DFT results

Calculations on a neutral cobalt-on-zinc antisite (next to 8 Ti and 6 Zn) in Co1 Ti4 Zn3 (space group P4/mmm) (supercell of 32 atoms) with r²SCAN (remark: doubtful) yield a DOS spin polarization near E<sub>F</sub> of 36.37 %.
Calculations on ordered PbS<sub>0.25</sub>Te<sub>0.5</sub>Se<sub>0.25</sub> (space group I4/mmm) with r²SCAN yield an E<sub>form</sub> of -0.55 eV/atom.
Calculations on orthorhombic BeSiN<sub>2</sub>(010) surface (space group Pna2<sub>1</sub>) (5.7 Å slab) with HSE06 yield a surface energy σ of 2.45 J m-2.
With HSE06, we obtain for Ge1 Se1 Zn1 (space group P3m1) a computed band gap of 0.00 eV.
With PBEsol, we obtain for Ag1 Hf1 Zr2(110) surface (space group P4/mmm) (11.1 Å slab) (remark: doubtful) a density of states within about 0.2 eV of the Fermi energy of 1.275 states/eV per atom.
Calculations on Mn1 Sb2 Zr5(101) surface (space group I4/mcm) (12.2 Å slab) with PBEsol yield a surface energy σ of 1.68 J m-2.
Calculations on Br1 Cl5 Cs2 Os1 (space group I4mm) with r²SCAN yield a mean atomic volume of 31.3 Å³/atom.
Calculations on Ba3 In1 O9 Ti2 (space group P-3m1) with BLYP (remark: doubtful: the smearing may have much effect on the result) yield a DOS spin polarization near E<sub>F</sub> of -3.17 % and a largest atomic spin magnetic moment of 0.029 μB.